First-principles data

PBEsol on HSE06 geometries run on 4H-silicon carbide (P6_3mc), calcium dopant on a silicon site (CaSi), 4H polytype, charge -1, spin 1/2, on the quasi-cubic site of Si, about Cs symmetry, nucleus: Si with 4 C at 1.86 to 1.90 Å, 1.86 Å from the atom with the most spin, mean of 3 alike (remark: the isotropic part lacks core polarization) finished: ²⁹Si isotropic hyperfine coupling constant = 16.2 MHz, ²⁹Si dipolar hyperfine coupling T (A∥ = a_iso + 2T) = 0.34 MHz
PBEsol on HSE06 geometries run on silicon, calcium interstitial (Ca_i), charge 0, spin 1, about C3v symmetry, nucleus: Si with 4 Si at 2.35 to 2.36 Å, 5.99 Å from the atom with the most spin, mean of 3 alike (remark: probably depends on the cell's size; rough, as it's sensitive to the k-mesh; the isotropic part lacks core polarization) finished: ²⁹Si isotropic hyperfine coupling constant = -12.8 MHz, ²⁹Si dipolar hyperfine coupling T (A∥ = a_iso + 2T) = -0.08 MHz
HSE06 hybrid DFT run on β-silicon nitride, germanium–germanium defect pair (GeSi–GeSi), charge -1, spin 1/2, about C1 symmetry, nucleus: Si with 4 N at 1.66 to 1.74 Å, 3.07 Å from the atom with the most spin (remark: this charge is never the stable one; the isotropic part lacks core polarization) finished: ²⁹Si isotropic hyperfine coupling constant = -40.8 MHz, ²⁹Si dipolar hyperfine coupling T (A∥ = a_iso + 2T) = -4.56 MHz
r2SCAN on HSE06 geometries run on α-quartz silica (P3_221), magnesium–gallium defect pair (MgSi–GaSi), charge 0, spin 1/2, about C1 symmetry, nucleus: Si with 4 O at 1.58 to 1.72 Å, 2.42 Å from the atom with the most spin (remark: the isotropic part lacks core polarization) finished: ²⁹Si isotropic hyperfine coupling constant = 15.0 MHz, ²⁹Si dipolar hyperfine coupling T (A∥ = a_iso + 2T) = -0.59 MHz